Calculated properties

The Zr(Al)–Ca(Al) complex in AlN (charge -1, spin 1/2, about Cs symmetry, nucleus: Al with 4 N at 1.89 to 1.90 Å, 5.29 Å from the atom with the most spin) was studied in HSE06 (remark: the isotropic part lacks core polarization), where its principal ²⁷Al hyperfine value (smallest in size) equals 6.59 MHz, its principal ²⁷Al hyperfine value (middle in size) equals 6.64 MHz and its principal ²⁷Al hyperfine value (largest in size) equals 7.83 MHz. Within HSE06, the Y(Al)–C(Al) complex in sapphire (Al2O3) (charge +2, spin 1/2, about C1 symmetry, nucleus: Al with 6 O at 1.82 to 2.00 Å, 1.82 Å from the atom with the most spin) (remark: the isotropic part lacks core polarization) is found to have a principal ²⁷Al hyperfine value (smallest in size) of -27.3 MHz, a principal ²⁷Al hyperfine value (middle in size) of -31.7 MHz and a principal ²⁷Al hyperfine value (largest in size) of -32.6 MHz. Within HSE06, the Li(Ga)–Al(Ga) complex in beta-Ga2O3 in C2/m (charge 0, spin 1, on the Ga site with 4 O at a mean 1.84 Å and the Ga site with 6 O at a mean 2.00 Å, about C1 symmetry, nucleus: Al with 6 O at 1.88 to 1.99 Å, part of the defect, 3.65 Å from the atom with the most spin) (remark: the isotropic part lacks core polarization) is found to have a principal ²⁷Al hyperfine value (smallest in size) of -8.64 MHz, a principal ²⁷Al hyperfine value (middle in size) of -10.1 MHz and a principal ²⁷Al hyperfine value (largest in size) of -10.5 MHz. Within HSE06, Al on Si's site next to Al on Si's site in Si2N2O in Cmc21 (charge +1, spin 3/2, about C1 symmetry, nucleus: Al with 1 O at 1.67 Å and 3 N at 1.79 to 1.89 Å, part of the defect, 1.88 Å from the atom with the most spin) (remark: the isotropic part lacks core polarization) is found to have a principal ²⁷Al hyperfine value (smallest in size) of -15.0 MHz, a principal ²⁷Al hyperfine value (middle in size) of -15.8 MHz and a principal ²⁷Al hyperfine value (largest in size) of -16.5 MHz. The F(O)–Al(Hf) complex in ordered Hf0.5Zr0.5O2 in Pc (polar orthorhombic phase, Hf and Zr in alternate (001) planes, charge -1, spin 1/2, on the O site with 2 Hf and 1 Zr at a mean 2.11 Å, about C1 symmetry, nucleus: Al with 5 O at 1.89 to 2.00 Å and 1 F at 1.93 Å, part of the defect, 4.05 Å from the atom with the most spin) was studied in HSE06 (remark: the isotropic part lacks core polarization), where its principal ²⁷Al hyperfine value (smallest in size) equals 0.59 MHz, its principal ²⁷Al hyperfine value (middle in size) equals 0.69 MHz and its principal ²⁷Al hyperfine value (largest in size) equals 1.33 MHz. The Sc(Hf)–Al(Hf) complex in o-HfO2 in Pca21 (charge -1, spin 1/2, about C1 symmetry, nucleus: Al with 6 O at 1.91 to 2.03 Å, part of the defect, 1.91 Å from the atom with the most spin) was studied in HSE06 (remark: this charge is never the stable one; the electron may be partly the host's own; the isotropic part lacks core polarization), where its principal ²⁷Al hyperfine value (smallest in size) equals -27.8 MHz, its principal ²⁷Al hyperfine value (middle in size) equals -30.9 MHz and its principal ²⁷Al hyperfine value (largest in size) equals -31.2 MHz.